gamma-Ni by optB88-vdW -> percentage deviation of the relaxed volume from the rev-vdW-DF2 result 1.5 %
amorphous InGaZnO4 (cooled at 270 K/ps), O atom (bonded to 3 In and 1 Ga; 3.06 Å from the defect) at an O vacancy holding two H (charge +2; as one H on metal and a hydroxyl; the missing O was bonded to 2 In, 1 Ga and 1 Zn; nearest metals Ga at 1.7 Å, Zn at 2.2 Å, In at 2.3 Å, In at 2.3 Å and In at 3.7 Å) by LAK on r2SCAN geometries (remark: such values missed their lab check; a learned potential made the glass) -> oxygen-17 quadrupolar coupling C_Q 2.16 MHz
bare Cu(111), reaction Hf(OtBu)4 → Hf(OtBu)3* + OtBu* (Hf(OtBu)4 = tetrakis(tert-butoxo)hafnium) at a full inhibitor layer of butylphosphonic acid (bound by BuPO3H2 → PC4H10O3* + ½ H2; 5.4 per nm²), 1.48 nm² cell by r2SCAN+rVV10 (remark: not checked against measurements; a structure isn't fully relaxed; a surface atom is drawn up, over an unknown barrier; from a constrained structure, not a true saddle; its electronic state is in doubt) -> transition-state energy relative to the separated reactants 3.92 eV, activation barrier relative to the adsorbed state 4.56 eV, E_TS(inhibited) − E_TS(uninhibited), each at its best site 4.96 eV
[Cr(H₂O)₆]^3+ + C₃H₄N₂ <=> [Cr(C₃H₄N₂)(H₂O)₅]^3+ + H₂O (aqueous), ligand, in any protonation state: pyrazole by ωB97M-V/SMD//B3LYP-D4 with no outer waters (remark: this method missed its lab check; the method's mean absolute error on like measurements is 8.1 log units) -> common logarithm of the equilibrium binding constant at 25 °C 4.0, standard molar Gibbs energy of reaction at 25 °C -22.8 kJ mol⁻¹
bare Mo(110) slab, reaction Mo(C6H6)2 → C12H11Mo* + H* (by C-H scission), at a gas pressure of 10 Pa, in a 1.12 nm² simulation cell by transition-state theory on optB88-vdW//r2SCAN+rVV10 (remark: r2SCAN+rVV10 missed its lab check on sticking probabilities; crowded by its periodic images; the adsorbed molecule has a nearly broken bond) -> Arrhenius activation energy E_a with the adsorbed state as initial state, T = 250 °C 1.03 eV, decadic logarithm of the rate coefficient in s⁻¹ for reaction out of the adsorbed state at 250 °C 3.3
amorphous multicomponent oxide with In, Ga and Zn cations in a mole ratio of 4:2:3, O atom (bonded to 2 In, 1 Ga and 1 Zn; 3.27 Å from the defect) at interstitial H (charge +1; as a hydroxyl; nearest metals Zn at 2.3 Å, Zn at 2.6 Å, Zn at 2.7 Å, In at 2.8 Å and In at 2.8 Å) by r2SCAN (remark: such values missed their lab check; a learned potential made the glass) -> oxygen-17 quadrupolar coupling C_Q 2.71 MHz, electric field gradient asymmetry parameter 0.80
reaction Sc(Me-amd)Cp2(g) + 3 Al(C2H5)3(g) → Al3Sc(s) + 12/5 CpH(g) + 9 C2H4(g) + 2 HCN(g) + 29/5 H2(g), Me-amd: N,N'-dimethylacetamidinate by rev-vdW-DF2 (remark: this method missed its lab check, putting depositions too far uphill) -> reaction energy without zero-point or thermal corrections 14.43 eV, reaction free energy at 200 °C with each gas at 1 bar 3.02 eV, reaction free energy at 300 °C with each gas at 1 bar 1.02 eV, reaction free energy at 400 °C with each gas at 1 bar -0.96 eV
a bilayer of α-In2Se3 (fourfold side down) in AbBcA CbBaC stacking, sites lettered from the bottom, anions in capitals by rev-vdW-DF2 (remark: not checked against measurements; rough, as the gap is nearly or fully closed; a layer's own planes slip at some shifts, so it may keep its form only by symmetry) -> electrostatic potential difference (vacuum above minus vacuum below) -1921.2 mV, frequency of the shearing vibration between rigid layers 12.8 cm⁻¹, interlayer breathing frequency ω_LB in the rigid-layer model 21.8 cm⁻¹
baddeleyite-type HfO₂, Cu at the Hf position, M_tot = 2 μ_B at q = -1, M_tot = 1 μ_B at q = -2, metastable state at q = -2 by DD-r2SCAN (remark: the spin is unsure; the host also self-traps holes; such values missed their lab check) -> vertical emission energy for recombination of a valence band hole with the defect in charge state -2 1.18 eV, vertical optical ionization energy, hole to the valence band, initial charge state -1 3.19 eV
Σ51 (117)[1-10] symmetric tilt grain boundary in rock-salt ZrN by LAK + Landauer transport (remark: the same calculation in r2SCAN missed its lab check on pure metals' clean boundaries) -> areal resistance 1.49 fΩ m², ⟨R⟩, average electron reflection probability 61.4 %, specific Landauer conductance (per unit area) 0.4135 ×10¹⁵ S/m²
bare Ag(111), ordered monolayer of the thiol C11H24S (R-SH → RS* + ½ H2, R = undecyl), 5.56 molecules per nm², 2 per cell by BEEF-vdW on rev-vdW-DF2 geometries (remark: not checked against measurements; without the metal adatoms that real thiolates bind) -> energy change per molecule on reaction of the gas with the uncoated surface (negative if energy is released) -0.95 eV
aqueous equilibrium [SiF(OH)4]⁻ ⇌ [SiO2F(OH)]²⁻ + H2O + H⁺ by ωB97M-V/C-PCM//B3LYP-D4 with no outer waters and a literature proton hydration energy (remark: the same calculation in ωB97M-V/SMD missed its lab check) -> acid dissociation constant (pKa) at 25 °C 28.1
Ti in the symmetric tilt Σ3(111)/[11̄0] GB of fcc Rh, preferred segregation site, areal solute density 1/0.75 nm⁻² by r2SCAN -> r_min(Ti–Rh) measured from the solute 2.66 Å, Bader charge on the Ti solute atom 1.55 e, volume of the Voronoi polyhedron around the Ti solute 13.5 Å3
orthorhombic HfRhGe in Pnma, lattice parameters b < a < c by r2SCAN -> lattice parameter a 6.542 Å, lattice parameter b 3.968 Å, length of lattice vector c 7.557 Å
amorphous indium gallium zinc oxide (In:Ga:Zn = 1:3:6 in atomic ratio) with interstitial hydrogen, mean value over the sites by DD-PBE0 + transition-state theory with r2SCAN prefactors (remark: a learned potential made the glass; not checked against measurements) -> common logarithm of the proton jump frequency in s⁻¹ from one O to another over the lowest barrier, charge state +1, at 100 °C 4.3, common logarithm of the proton jump frequency in s⁻¹ from one O to another over the lowest barrier, charge state +1, at 250 °C 6.8, common logarithm of the proton jump frequency in s⁻¹ from one O to another over the lowest barrier, charge state +1, at 400 °C 8.2
Pca2_1 ZrO₂ (010) slab in vacuum (12 cation layers), bare slab, polar direction along c by r2SCAN+rVV10 (remark: this method missed its lab check) -> percentage change from bulk in the separation of cation layers 1 and 2 (labelled from the surface inwards, mean of upper and lower faces) -3.5 %, percentage change from bulk in the separation of cation layers 2 and 3 (labelled from the surface inwards, mean of upper and lower faces) 0.3 %, percentage change from bulk in the separation of cation layers 3 and 4 (labelled from the surface inwards, mean of upper and lower faces) -0.4 %, percentage change from bulk in the separation of cation layers 4 and 5 (labelled from the surface inwards, mean of upper and lower faces) 0.1 %, percentage change from bulk in the separation of cation layers 5 and 6 (labelled from the surface inwards, mean of upper and lower faces) 0.0 %, percentage change from bulk in the separation of cation layers 6 and 7 (labelled from the surface inwards, mean of upper and lower faces) 0.1 %